Calculated properties

Formula; Space group; Method; Remark; Formation energy [eV per atom]
CaMgAgGa; F-43m; DFT (r2SCAN); -; -0.3
Zr2Pt2S3Se5; Pm; hybrid DFT (HSE06); doubtful: it includes the strain energy of another functional's geometry; -1.0
Mg6LaCu2 intermetallic; P4/mmm; DFT (LDA); doubtful: it includes the strain energy of another functional's geometry; 0.0
Ti3Ni4Ge2Si2; Immm; vdW-DF-cx; doubtful: it includes the strain energy of another functional's geometry; -0.7
Zr6SnGeSi2; Amm2; TPSS; doubtful: it includes the strain energy of another functional's geometry; -0.8
hafnium molybdenum silicide (HfMoSi); P-62m; hybrid DFT (HSE06); doubtful: it includes the strain energy of another functional's geometry; -0.7
Hf2ZrNi intermetallic; P4/mmm; r2SCAN+rVV10; -; -0.2
Ni3Au2In2; R-3m; hybrid DFT (HSE06); -; -0.1
Mo2ReSSe5; Cm; rVV10; -; -0.5
HfZrAg intermetallic; I4mm; MACE-MPA-0 (machine-learned potential); -; -0.1
V5Se2S2; C2/m; DFT-PBEsol; -; -0.9
Ti3WNi2; P4/mmm; r2SCAN+rVV10; -; -0.2
Cs3RbTeSSe4; Cm; MS0; -; -0.9
lithium calcium bromide (Li2CaBr4); C2/m; DFT (r2SCAN); -; -2.1
CoCuAl2 intermetallic; Cmme; DFT-PBEsol; -; -0.4
calcium scandate; Cmcm; hybrid DFT (HSE06); -; -3.5
NbSn2PtSe8; P2/m; r2SCAN+D3(BJ); -; -0.5
CaGa2As2O7; R32; r2SCAN+D3(BJ); -; -2.0
manganese iron aluminum boride (Mn3FeAl2B4); Cm; SevenNet-l3i5 (machine-learned potential); -; -0.5
Na3Cu3P2S8; P1; PET-OMat-S+D3(BJ) (machine-learned potential); -; -0.6
AuCuNi3Sn2 intermetallic; Cm; N12; doubtful: it includes the strain energy of another functional's geometry; -0.1
KAg3ZrSeS3; R3m; MACE-MPA-0+D3(BJ) (machine-learned potential); -; -0.8
Ag4Sc4Cd3InAl4; Immm; DFT-PBEsol; -; -0.3
InGa3TeSe3; Cm; DFT (LDA); doubtful: it includes the strain energy of another functional's geometry; -0.4